Simulation summary

MgZnO$_2$ in space group Pmc2₁ doped to 2.6×10²¹ cm⁻³ with In on the Mg sublattice (12.5% of sites), ordered alloy, neutral dopants in a periodic supercell, undoped r2SCAN lattice parameters, without SOC by LAK on r2SCAN geometries (remark: the same calculation in HSE06 missed its lab check) -> a-axis optical mass m*$_{opt}$ (undoped host, rigid bands, same electron concentration) 0.587 m0, conductivity effective mass along b for the undoped host with rigid bands filled to the same electron concentration 0.606 m0, Drude effective mass in the c direction of the dopant-free host with the same number of electrons in rigid bands 0.596 m0
MgZnO$_2$ in space group Pmc2₁ doped to 1.3×10²¹ cm⁻³ with Al on the Mg sublattice (6.25% of sites), ordered alloy, neutral dopants in a periodic supercell, undoped r2SCAN lattice parameters, without SOC by LAK on r2SCAN geometries (remark: the same calculation in HSE06 missed its lab check) -> a-axis optical mass m*$_{opt}$ (undoped host, rigid bands, same electron concentration) 0.496 m0, conductivity effective mass along b for the undoped host with rigid bands filled to the same electron concentration 0.514 m0, Drude effective mass in the c direction of the dopant-free host with the same number of electrons in rigid bands 0.505 m0